Simulation summary

Crystal & Space group & Case & Method & Remark & Drop in κ$_{lat}$ at T = 300 K [%] & Additional thermal resistivity at 300 K [m K/kW] \\
\hline
α-Al2O3 & R-3c & Sc on Al's site, neutral, 1e20 defects/cm³, averaged over directions & HSE06 (partly with r²SCAN force constants) + T-matrix and Boltzmann transport & the same calculation in r2SCAN missed its lab check & 11 & 3.4 \\
ZnInGaO4 & R3m & interstitial F, ordered model, charge -1, no free-carrier scattering, 1e20 defects/cm³, averaged over directions & r²SCAN + T-matrix and Boltzmann transport & this method missed its lab check on dopants that give free carriers; the defect's scattering is probably a little low; the real, disordered material conducts heat much less well; probably a little high, from the phonon mesh & 15 & 7.4 \\
C & Fd-3m & interstitial Cl, charge +1, no free-carrier scattering, 1e20 defects/cm³ & PBEsol (partly with r²SCAN force constants) + T-matrix and Boltzmann transport & the same calculation in r2SCAN missed its lab check on dopants that give free carriers; from a small supercell, whose images affect the defect strongly & 79 & 1.7 \\
ZB GaAs & - & H interstitial, charge +1, no free-carrier scattering, 1e20 defects/cm³ & r²SCAN + T-matrix and Boltzmann transport & this method missed its lab check on dopants that give free carriers; the defect's scattering is probably a little low; rough, as an atom is too loosely held to be harmonic & 36 & 13 \\
BN & F$\bar{4}$3m, no. 216 & C atom occupying a B lattice site, charge -1, C relaxed off the site, no free-carrier scattering, 1e20 defects/cm³ & PBEsol (partly with r²SCAN force constants) + T-matrix and Boltzmann transport & the same calculation in r2SCAN missed its lab check on dopants that give free carriers; the defect's scattering is probably a little low & 47 & 1.0 \\
β-SiC & - & Sr atom occupying a C lattice site, charge +4, no free-carrier scattering, 1e20 defects/cm³ & PBEsol (partly with r²SCAN force constants) + T-matrix and Boltzmann transport & the same calculation in r2SCAN missed its lab check on dopants that give free carriers; the defect's scattering is probably a little low; from a small supercell, whose images affect the defect strongly; rough, as an atom is too loosely held to be harmonic & 67 & 4.1 \\
diamond cubic Si & - & substitutional Be, charge -2, no free-carrier scattering, 1e20 defects/cm³ & r²SCAN + T-matrix and Boltzmann transport & this method missed its lab check on dopants that give free carriers & 19 & 1.4 \\
beta-Ga$_{2}$O$_{3}$ & C2/m, no. 12 & Co atom occupying a Ga lattice site, octahedral Ga site, neutral, 1e20 defects/cm³, averaged over directions & PBEsol (partly with r²SCAN force constants) + T-matrix and Boltzmann transport & the same calculation in r2SCAN missed its lab check; probably a little high, from the phonon mesh & 4.2 & 2.6 \\
wurtzite BeO & P6$_{3}$mc, no. 186 & Cl atom occupying an O lattice site, charge +1, no free-carrier scattering, 1e20 defects/cm³, averaged over directions & PBEsol (partly with r²SCAN force constants) + T-matrix and Boltzmann transport & the same calculation in r2SCAN missed its lab check on dopants that give free carriers; the defect's scattering is probably a little low & 45 & 2.2 \\
bixbyite In$_{2}$O$_{3}$ & Ia$\bar{3}$, no. 206 & Mg atom occupying an In lattice site, C2-symmetric In site, charge +1, no free-carrier scattering, 1e20 defects/cm³ & r²SCAN + T-matrix and Boltzmann transport & this method missed its lab check on dopants that give free carriers; the defect's scattering is probably a little low & 15 & 13 \\
wurtzite GaN & - & Fe atom occupying a Ga lattice site, charge +1, 4 unpaired electrons, no free-carrier scattering, 1e20 defects/cm³, averaged over directions & r²SCAN + T-matrix and Boltzmann transport & this method missed its lab check on dopants that give free carriers; the defect's scattering is probably a little low; leaves out scattering by the defect's spin or reorientation; sensitive to a small gap between the defect's levels & 44 & 3.3 \\
cubic AlAs & - & vanadium atom occupying an Al lattice site, neutral, 2 unpaired electrons, 1e20 defects/cm³ & PBEsol (partly with r²SCAN force constants) + T-matrix and Boltzmann transport & the same calculation in r2SCAN missed its lab check; leaves out scattering by the defect's spin or reorientation & 37 & 8.1 \\
wurtzite AlN & - & Be atom occupying an Al lattice site, charge -1, no free-carrier scattering, 1e20 defects/cm³, averaged over directions & PBEsol (partly with r²SCAN force constants) + T-matrix and Boltzmann transport & the same calculation in r2SCAN missed its lab check on dopants that give free carriers; the defect's scattering is probably a little low & 24 & 0.99 \\
zinc-blende InP & F-43m & interstitial O, neutral, 1e20 defects/cm³ & HSE06 (partly with r²SCAN force constants) + T-matrix and Boltzmann transport & the same calculation in r2SCAN missed its lab check; rough, as an atom is too loosely held to be harmonic & 63 & 24 \\
MgO & Fm-3m & Ca on Mg's site, neutral, 1e20 defects/cm³ & r²SCAN + T-matrix and Boltzmann transport & this method missed its lab check & 12 & 2.5 \\
monoclinic HfO$_{2}$ & - & V_Hf, charge -4, no free-carrier scattering, 1e20 defects/cm³, averaged over directions & PBEsol (partly with r²SCAN force constants) + T-matrix and Boltzmann transport & the same calculation in r2SCAN missed its lab check on dopants that give free carriers; the defect's scattering is probably a little low; the change in the bonds probably reaches beyond the atoms calculated; the host's anharmonic force constants fit less well than usual; a lower structure may have been missed; this charge state may not be the stable one & 38 & 46 \\
3C-GaP & - & Sn atom occupying a Ga lattice site, charge +1, no free-carrier scattering, 1e20 defects/cm³ & PBEsol (partly with r²SCAN force constants) + T-matrix and Boltzmann transport & the same calculation in r2SCAN missed its lab check on dopants that give free carriers; the defect's scattering is probably a little low & 44 & 8.1 \\
zinc-blende GeSi & F-43m & Pt on Si's site, ordered model, neutral, 1e20 defects/cm³ & PBEsol (partly with r²SCAN force constants) + T-matrix and Boltzmann transport & the same calculation in r2SCAN missed its lab check; may not be converged in the phonon mesh; rough, as its electronic state depends on the k-points; the real, disordered material conducts heat much less well; rough, as an atom is too loosely held to be harmonic; the force constants are rough & 84 & 49 \\
diamond-cubic Ge & Fd-3m & interstitial Si, charge +2, no free-carrier scattering, 1e20 defects/cm³ & HSE06 (partly with r²SCAN force constants) + T-matrix and Boltzmann transport & the same calculation in r2SCAN missed its lab check on dopants that give free carriers; from a small supercell, whose images affect the defect strongly & 30 & 6.5 \\
zinc-blende BP & F-43m & As on B's site, charge +2, no free-carrier scattering, 1e20 defects/cm³ & PBEsol (partly with r²SCAN force constants) + T-matrix and Boltzmann transport & the same calculation in r2SCAN missed its lab check on dopants that give free carriers; from a small supercell, whose images affect the defect strongly & 66 & 3.9 \\